formula	symmetry	system	functional	remark	formation energy [eV]
Ag1 Ca2 O6 Ru1	R3, #146	neutral V_{Ag}, 40-atom cell, chemical potentials of the pure elements	vdW-DF-cx	doubtful: it includes the strain energy of another functional's geometry	1.4